Computed values

| formula | space group | method | remark | energy of mixing from AlN and GaN in the Fm-3m structure [meV/atom] |
|---|---|---|---|---|
| ordered Al0.5Ga0.5N | P4/mmm, tetragonal | r²SCAN | - | 41.08 |
| ordered Al0.75Ga0.25N | Pm-3m, cubic | HSE06 | doubtful: it includes the strain energy of another functional's geometry | 29.59 |